First-principles data

GGA-PBEsol run on As1 La2 Te1 [#123], neutral interstitial Te, 32-site supercell finished: N(E) within ~0.4 eV of EF = 0.454 states/eV per atom
PBEsol+DMFT run on FePt4PdP [P4/mmm], neutral Pt-on-Pd antisite, 28-atom cell (remark: not the ground state) finished: highest long-lived on-site d-electron moment in the paramagnetic (PM) phase = 3.080 μB, largest instantaneous d-shell moment m_inst = 3.181 μB
HSE run on Al1 Ga1 Mg1 S2 Se2 [#5] finished: density = 3.429 g/cm^3, average nearest-neighbor distance = 2.329 angstrom, a = 7.898 angstrom, lattice constant b = 10.42 angstrom, c-axis lattice parameter = 5.581 angstrom, β angle of the conventional unit cell = 133.7 degrees
HSE run on Cd2SnS4 [I-42m] finished: calculated energy band gap = 2.72 eV
GGA-PBEsol run on Cd1 F7 Tl1 Zr1 [#63], neutral Tl monovacancy, 40-atom cell, μi = μi(pure element) finished: formation energy = 3.26 eV
r²SCAN run on La1 Rh1 Sb2 [#12] finished: a = 6.317 angstrom, lattice constant b = 6.317 angstrom, c-axis lattice parameter = 10.68 angstrom
HISS run on Cd3 S3 Se1 Zn1 [#8], (010) surface, t_film = 6.1 Å finished: calculated minimum direct band gap = 3.422 eV
GGA-PBEsol run on Si2 Ta2 W1 [#127], (100) surface, t_film = 13.1 Å finished: E_surf = 2.58 J/m2